First-principles data

Q: What does ωB97M-V//ωB97X-D3(BJ) give for the gas-phase dissociative ionization e⁻ + tBu-amd → (CH3)3CNCNC(CH3)3⁺ + CH3 + 2 e⁻ (parent molecule: the neutral radical of the N,N'-di-tert-butylacetamidinato ligand) (remark: not checked against measurements)?
A: The thermodynamic energy threshold E_thr at 0 K is 8.87 eV.